Computed values

[LC-ωPBE-D3(BJ)/SMD//B3LYP-D4] aqueous oxidation of the Si-Si bond of Si(OH)-Si at a corner of a ten-atom cage cut from silicon and capped with H, as on a (111) face (a cluster model of silicon) by H2O2 with F⁻, +3 explicit H2O, [preassociated etchant] = 1 M, stepwise oxidation (remark: this method missed its lab check): G_rel of the reactant complex (RC) at 25 °C, with the infinitely separated reactants set to zero = 8.6 kJ/mol, G_rel of the intermediate (adduct, 25 °C, separated reactants as reference) = 70.6 kJ/mol, ΔG(TS2) vs. separated reactants (Si–O formation, Si–Si and O–O scission, H transfer, 25 °C) = 97.7 kJ/mol, Gibbs energy ΔG of the post-reactive complex relative to the reactants at infinite separation (25 °C) = -478.0 kJ/mol
[TASK on r2SCAN geometries] cubic SrTiO3 (Pm-3m) with W/(W+Ti) = 3.7% (6.2×10²⁰ cm⁻³), non-SOC calculation, ordered array of neutral impurities, host at its undoped r2SCAN lattice constants (remark: not checked against measurements): height of the Fermi level above the conduction band bottom in the undoped crystal with the same free-electron density and a uniform neutralising background = 0.153 eV
[r2SCAN with half a core hole] amorphous In-Ga oxide (In:Ga = 1:5), O atom (neighbours Ga at 1.80 Å (which has 4 O), Ga at 1.82 Å (3 O); 2.64 Å from the defect) at an O vacancy (charge 0; the missing O was bonded to 1 In and 2 Ga; nearest metals Ga at 1.3 Å, Ga at 1.8 Å, In at 2.4 Å, Ga at 3.3 Å and Ga at 3.6 Å) (remark: such values missed their lab check; a learned potential made the glass): oxygen K-edge absorption threshold shift ΔE relative to the same atom in the absence of the defect = -1.26 eV, shift in the center of gravity of the O K-edge absorption relative to the same atom without the defect = -0.32 eV
[HSE06 ΔSCF on r2SCAN+rVV10 geometries] hydroxylated α-cristobalite SiO2(101) (single silanols, 4.9 OH/nm²), C atom (in C10H28GeO2SbSi2; bonded to 3 H and Si; one of 6 alike) of the adsorbed product of the step O-Ge(OEt)3* + Sb(SiMe3)3 → O-Ge(OEt)2(Sb(SiMe3)2)* + SiMe3(OEt) (earlier: Ge(OEt)4 binds at O-H and loses OEt as EtOH), adsorbed at an areal density of 0.61/nm² (remark: not checked against measurements; the product may have lower forms; less sure, as electrons probably drifted into a level that the hole pulls down): core-level C 1s binding-energy shift (relative to C bonded to 3 H and Si in gaseous Sb(SiMe3)3) = 0.15 eV
[r2SCAN] cubic CaF2, pair made of Na at the Ca position and Na at the Ca position, most stable configuration of each charge state (remark: the spin is unsure; the supercell may bias an open shell's anisotropy; not checked against measurements): lowest eigenvalue of the elastic dipole tensor in charge state +1, with the Fermi level at the VBM (positive for lattice expansion) = -6.4 eV, intermediate principal component of the defect elastic dipole in charge state +1, Fermi energy at the valence-band maximum, positive for a defect that expands the host = 6.6 eV, highest principal component of the elastic dipole tensor, P_max (charge state +1, Fermi level at the valence band maximum, positive for expansion of the host) = 8.7 eV
[a collision-limit estimate on ωB97M-V//PBE0-D3(BJ)] gas-phase reaction In(NMe2)2(OH) → In(NMe2)(OH) + NMe2 (remark: not checked against measurements): upper bound on log10(k∞/s⁻¹) at 300 °C = -1.0, upper bound on log10(k∞/s⁻¹) at 400 °C = 2.1
[HSE06] alpha-Al2O3 (R-3c), Y on Al's site next to a vacancy of Al, charge 0, spin 1/2, about C1 symmetry, nucleus: O with 3 Al at 1.87 to 1.98 Å, with the most spin (remark: a lower, rearranged state exists): ¹⁷O HFC principal value Aii (lowest in magnitude) = 70.7 MHz, ¹⁷O HFC principal value Aii (second largest in magnitude) = 70.8 MHz, oxygen-17 hyperfine interaction tensor eigenvalue farthest from zero = -305 MHz, core-polarization contribution to the ¹⁷O isotropic hyperfine coupling constant = 105 MHz
[LDA] superlattice of alternating rutile TiO2 and ZrO2 layers in the (100) orientation, 7 + 1 cation layers per period, relaxed at zero stress, P2/m, referred to the ideal rutile unit cell axes (remark: the same calculation in r2SCAN+rVV10 missed its lab check; the rutile cell can't hold a distortion that may lower it; functionals disagree on whether it's polar; undoped rutile TiO2 comes out much too soft): soft-mode frequency along the a axis = 126 cm^-1, soft-mode frequency along the b axis = 126 cm^-1, soft-mode wavenumber along c = 48 cm^-1, relative weight of the soft mode in the phonon part of the permittivity (E ∥ a) = 0.22, ratio of the soft-mode dielectric strength to the ionic permittivity along b = 0.56, soft-mode fraction of the ionic dielectric constant along c = 0.12
[PBEsol on HSE06 geometries] hexagonal La2O3 (P-3m1), Cr on La's site, charge +1, spin 1, about C3v symmetry: spin population summed over all Cr atoms = 1.77 electrons, spin population summed over all La atoms = 0.04 electrons, spin population summed over all O atoms = 0.19 electrons
[r2SCAN] amorphous Ga2O3, O atom (bonded to 3 Ga; 3.59 Å from the defect) (the lower in shift of 2 such) at interstitial H (charge -1; as a hydroxyl; nearest metals Ga at 2.4 Å, Ga at 2.5 Å, Ga at 2.7 Å, Ga at 2.9 Å and Ga at 3.2 Å) (remark: not checked against measurements; a learned potential made the glass; metals trap two of the electrons; includes a lasting rearrangement of the glass; without the cell's charged background, about 0.2 eV higher per unit of positive charge; with the core hole its sign may differ): initial-state O 1s core-level shift (CLS) from the mean O binding energy in the defect-free film = -0.56 eV, defect-induced initial-state shift in the O 1s binding energy of the same atom = 0.17 eV
[RPBE//rev-vdW-DF2] RhCl(CO)2* → Rh(CO)2* + Cl* on Rh(211) precovered with 10.3 B/nm², slab cell with a surface area of 1.07 nm² (remark: it may split as it lands): intrinsic activation energy of the surface step, from the adsorbed reactant = 0.33 eV
[r2SCAN + transition-state theory with a kT/h prefactor] SiO2 on Si0.75Ge0.25(001) pseudomorphic to Si, Si dangling bond (backed by two Si and one Ge, a model of the Pb1 centre) near the interface, 1.0 Å into the Si0.75Ge0.25 from interface 1, total charge 0, reaction: Si-H + NH3 → Si-NH2 + H2 (remark: one path at one site in one model; the bonds that change differ from those named; an end point may not be fully relaxed; not checked against measurements): log10(kf/s⁻¹) with zero-point energy correction at 125 °C = -10.6, log10(kf/s⁻¹) with zero-point energy correction at 400 °C = -0.7, log10(k_rev/s⁻¹) with zero-point energy correction at 125 °C = -10.5, log10(k_rev/s⁻¹) with zero-point energy correction at 400 °C = -0.7
[ωB97X-D3(BJ)] the transition state of the gas-phase protolysis Ti(N(CH3)2)3Cp + HI → Ti(N(CH3)2)2CpI + HN(CH3)2, singlet path, step 2 of 2: modulus of the imaginary frequency ω‡ = 59 cm^-1, Hirshfeld group charge Q of the atoms originating from the first reactant = 0.18 e
[optB88-vdW//rev-vdW-DF2] Ru(acac)3(ads) → Ru(CH3C(O)CHC(CH2)O)(acac)2(ads) + H(ads) on NH-precovered Ru(0001) (5.7 NH/nm²), 1.59 nm² cell, acac: acetylacetonate (remark: the same calculation in rev-vdW-DF2 missed its lab check on clean surfaces' barriers; any barrier to entering the layer is left out): transition-state energy referenced to the vapour-phase reactant = -1.82 eV
[PBEsol + non-self-consistent spin-orbit coupling on rescaled r2SCAN geometries] PtAl2 (Fm-3m), free-standing 1.25 nm thick (110) film, 6 atomic layers, 300 K, current along [1-10] (remark: not checked against measurements): G_ball/W = 10.1 G₀/nm, area-normalized ballistic conductance = 0.624 ×10¹⁵ S/m², ratio of ballistic conductance per cross-sectional area to that of the bulk = 0.728, σ/σ_bulk (same constant τ) = 0.491
[ωB97M-V//ωB97X-D3(BJ)] the gas-phase oxidative addition Rh(acac) + Cl2 → Rh(acac)Cl2, acac: acetylacetonate (remark: this method missed its lab check on transition metals' reaction enthalpies; a ground state's spin is unsure): enthalpy of reaction at 298 K = -297.9 kJ/mol, reaction Gibbs energy ΔrG at 100 °C and 1 bar = -240.9 kJ/mol, reaction Gibbs energy ΔrG at 200 °C and 1 bar = -225.1 kJ/mol, reaction Gibbs energy ΔrG at 300 °C and 1 bar = -209.4 kJ/mol, reaction Gibbs energy ΔrG at 400 °C and 1 bar = -193.8 kJ/mol
[HSE06 on r2SCAN+rVV10 geometries] tetragonal P42/nmc HfO2 with Y substituting 6.25% of the cation sites and charge-compensating vacancies on 1.56% of the O sites, film constrained in plane to the (001) net of the polar phase, biaxially strained by -1%, own lowest-energy orientation, alloy modeled by one Hf30Y2O63 SQS (remark: not checked against measurements): energy of the highest filled state with respect to the polar Pca2_1 film's, with the anions as the alignment reference = -0.08 eV, conduction band edge relative to that of the polar Pca21 film, with levels aligned at the anions = 1.02 eV
[PBEsol on r2SCAN geometries] an extra Mo atom in amorphous GeSe2, charge 0, mean over cells (remark: not checked against measurements; a learned potential made the glass; the guest binds to a flaw of the glass in some cells; a lower path may be missing): Em for migration 10 Å away from the lowest-energy site = 2.33 eV
[HSE06 on r2SCAN geometries] amorphous indium-gallium oxide (2:1 In:Ga), O atom (bonded to 3 In; 3.27 Å from the defect) at interstitial H (charge -1; as H on metal; nearest metals Ga at 1.6 Å, In at 2.1 Å, In at 2.6 Å, In at 3.2 Å and In at 3.5 Å) (remark: such values missed their lab check; a learned potential made the glass; usually not the lowest form at this charge): ¹⁷O C_Q = 4.91 MHz
[LAK on r2SCAN geometries] non-crystalline In–Ga–Zn oxide with [In]:[Ga]:[Zn] = 1:2:1, Ga atom (bonded to 6 O; to 4 O without the defect; 3.70 Å from the defect) at interstitial H (charge -1; as H on metal; nearest metals Ga at 1.6 Å, Zn at 2.2 Å, Zn at 2.6 Å, Ga at 3.1 Å and Ga at 3.2 Å) (remark: such values missed their lab check; a learned potential made the glass; usually not the lowest form at this charge; includes a lasting rearrangement of the glass): gallium-71 quadrupolar coupling C_Q = -30.0 MHz
[r2SCAN+rVV10] antipolar o-HfO2 (010) film (Pbca, freestanding, 6 cation layers thick), clean surfaces, biaxial strain ε = +3%, indices of the 10.0 × 5.2 × 5.0 Å bulk cell (remark: not checked against measurements; it may have no barrier to the lower form; only metastable): specific surface energy (mean of both faces, relative to the equally strained crystal) = 1.9 J m-2, relative energy (unstrained monoclinic P21/c bulk taken as zero) = 623.6 meV per cation, excess energy over the most stable geometry identified for the same slab = 55 meV per cation, absolute vacuum-level difference between the two surfaces = 0.00 eV
[r2SCAN+rVV10//rev-vdW-DF2] TaCl5 adsorbed on Si-terminated TaSi2(10-12) precovered with 13.8 H per nm², 1.53 nm² cell (remark: the same calculation in rev-vdW-DF2 missed its lab check on clean surfaces): E_ads (negative if bound) = -1.01 eV
[PBEsol] 3-atom Ru cluster on the clean buckled-dimer Ge(100)-p(2×2) surface, best structure found, including reacted configurations (remark: the same calculation in r2SCAN+rVV10 missed its lab check; an atom lies within the surface; the lowest form lies wholly beneath the top layer; it reacts with the surface, and a lower structure may well be missing): cluster binding energy per atom vs. separated adatoms on the surface (positive = bound) = -0.20 eV, energy per atom relative to the bulk metal = 0.22 eV
[r2SCAN] AlAs (aluminum arsenide) (F-43m, #216), tensile loading in the [210] direction, uniaxial stress state: tensile modulus at low strain = 102 GPa